DFT results

| Crystal | Case | Method | Remark | O 1s binding energy shift in the initial-state approximation, relative to the O mean in the pristine film [eV] | Change in the atom's initial-state O 1s binding energy on introducing the defect [eV] |
|---|---|---|---|---|---|
| amorphous In-Ga-O with In:Ga = 1:5 | O atom (bonded to 3 Ga; 2.84 Å from the defect) at an O vacancy holding two H (charge 0; as two H on metals; the missing O was bonded to 1 In and 2 Ga; nearest metals Ga at 1.6 Å, Ga at 2.1 Å, In at 2.4 Å, Ga at 3.2 Å and Ga at 3.6 Å) | r²SCAN | not checked against measurements; a learned potential made the glass; with the core hole its sign may differ | 0.24 | -0.04 |
| amorphous In-Zn-O with In:Zn = 1:3 | O atom (bonded to 1 In and 3 Zn; 3.44 Å from the defect) at an O vacancy (charge 0; the missing O was bonded to 1 In and 3 Zn; nearest metals Zn at 1.8 Å, Zn at 1.9 Å, In at 2.2 Å, Zn at 2.8 Å and Zn at 3.4 Å) | r²SCAN | not checked against measurements; a learned potential made the glass; with the core hole its sign may differ | -0.07 | -0.08 |
| amorphous In-Ga-O with In:Ga = 1:1 | O atom (bonded to 2 In and 1 Ga; 2.37 Å from the defect) at an O vacancy holding one H (charge +1; as H on metal; the missing O was bonded to 2 In and 2 Ga; nearest metals Ga at 1.6 Å, In at 2.2 Å, In at 2.3 Å, Ga at 2.6 Å and Ga at 3.6 Å) | r²SCAN | not checked against measurements; a learned potential made the glass; without the cell's charged background, about 0.2 eV higher per unit of positive charge; with the core hole its sign may differ | -0.54 | -0.09 |
| amorphous Ga-Zn-O with Ga:Zn = 1:5 | O atom (bonded to 1 Ga and 3 Zn; 3.11 Å from the defect) at interstitial H (charge -1; as a hydroxyl; nearest metals Zn at 2.4 Å, Zn at 2.5 Å, Zn at 2.5 Å, Zn at 2.8 Å and Zn at 3.1 Å) | r²SCAN | not checked against measurements; a learned potential made the glass; it may ionize in a larger cell; metals trap two of the electrons, and in HSE06 such forms are almost never as stable as charge +1; without the cell's charged background, about 0.2 eV higher per unit of positive charge; with the core hole its sign may differ | 0.32 | -0.02 |
| amorphous In-Ga-O with In:Ga = 2:1 | O atom (neighbours Ga at 1.91 Å (which has 5 O), In at 2.04 Å (5 O), In at 2.07 Å (5 O); 3.92 Å from the defect) at an O vacancy (charge +2; the missing O was bonded to 3 In and 1 Ga; nearest metals Ga at 1.8 Å, In at 2.1 Å, In at 2.1 Å, In at 2.6 Å and Ga at 3.8 Å) | r²SCAN | not checked against measurements; a learned potential made the glass; includes a lasting rearrangement of the glass; without the cell's charged background, about 0.2 eV higher per unit of positive charge; with the core hole its sign may differ | -0.18 | 0.53 |
| a-InGaZnO (In:Ga:Zn = 1:4:1) | O atom (of a hydroxyl; neighbours Ga at 1.91 Å (which has 4 O), Ga at 1.93 Å (5 O); H at 0.983 Å; 0.98 Å from the defect) at interstitial H (charge +1; as a hydroxyl; nearest metals Ga at 2.4 Å, Ga at 2.4 Å, Ga at 2.8 Å, Zn at 2.9 Å and Ga at 3.0 Å) | r²SCAN | not checked against measurements; a learned potential made the glass; without the cell's charged background, about 0.2 eV higher per unit of positive charge; with the core hole its sign may differ | 1.12 | 0.74 |
| a-InGaZnO (In:Ga:Zn = 3:2:1) | O atom (bonded to 3 In and 1 Ga; 3.65 Å from the defect) at interstitial H (charge -1; as H on metal; nearest metals In at 1.8 Å, In at 1.9 Å, Ga at 2.9 Å, Ga at 3.0 Å and Ga at 3.1 Å) | r²SCAN | not checked against measurements; a learned potential made the glass; usually not the lowest form at this charge; includes a lasting rearrangement of the glass; without the cell's charged background, about 0.2 eV higher per unit of positive charge; with the core hole its sign may differ | 0.52 | -0.07 |
| amorphous In-Ga-Zn oxide (In:Ga:Zn = 2:1:1) | O atom (bonded to 1 In, 1 Ga and 1 Zn; 3.44 Å from the defect) at interstitial H (charge +1; as a hydroxyl; nearest metals Zn at 2.6 Å, In at 2.7 Å, In at 3.0 Å, In at 3.0 Å and In at 3.0 Å) | r²SCAN | not checked against measurements; a learned potential made the glass; includes a lasting rearrangement of the glass; without the cell's charged background, about 0.2 eV higher per unit of positive charge; with the core hole its sign may differ | -0.01 | 0.33 |